First-principles data

HSE (33% exact exchange) defect energies in mass action run on sodium-doped SnSe with a dopant concentration of 10^20.25 cm⁻³, grown at 495 °C and anion share 0.7 (remark: in holes, at the solubility limit) finished: log10 of the maximum achievable doping in cm⁻³ = 19.57
VASP (PBEsol with hybrid band edges) run on beryllium-doped BP with a dopant concentration of 10^18.45 cm⁻³, grown at 1100 °C and anion share 1 (remark: in holes, at the solubility limit) finished: log10 of the maximum achievable doping in cm⁻³ = 18.03